When the reaction AlCl3* → AlCl2* + Cl* on Al-terminated RuAl(100) precovered with 1.9 chd per nm² (1.61 nm² cell, chd: 1,3-cyclohexadiene) is calculated with rev-vdW-DF2 (remark: the saddle has no imaginary mode on a rigid slab), the Al-Cl separation at the saddle point for the dissociating bond is 3.64 Å, the q_ads(TS), net Bader charge is -0.56 e and the ΔE_ZPE‡ for the forward reaction is -0.02 eV.
We ran HSE06 on O-site N in amorphous Ga-Zn mixed oxide ([Ga]:[Zn] = 1:2) (mean over 3 sites with 4 Zn around the defect's anion, Fermi level at the conduction band minimum, against ½N2 and ½O2) (remark: a learned potential made the glass; not checked against measurements, and a related check on crystals missed; a single hole may be bound too weakly) and found that its energy required to form the defect in charge state 0 is 4.67 eV.
When substitutional Ti on the Mg site neighboring substitutional Sc on the Mg site in MgO (magnesium oxide) (charge 0, spin 3/2, about C2v symmetry, nucleus: O with 5 Mg at 2.09 to 2.12 Å and 1 Sc at 2.22 Å, 4.59 Å from the atom with the most spin, mean of 2 alike) is calculated with r2SCAN on HSE06 geometries, the nuclear quadrupole coupling constant of ¹⁷O is -0.23 MHz and the Voronoi atomic spin population ρ is 0.013 electrons.
We ran PBEsol on r2SCAN geometries on Cr impurity in NbSi2 (niobium disilicide) (P6_222, No. 180) (chemical potentials bounded by the elemental phases or spontaneous vacancy formation, competing compounds not considered) (remark: not checked against measurements) and found that its Q_int (equilibrium, Nb-rich, from the most stable site) is 3.20 eV and its Q_int (equilibrium, Si-rich, from the most stable site) is 5.17 eV.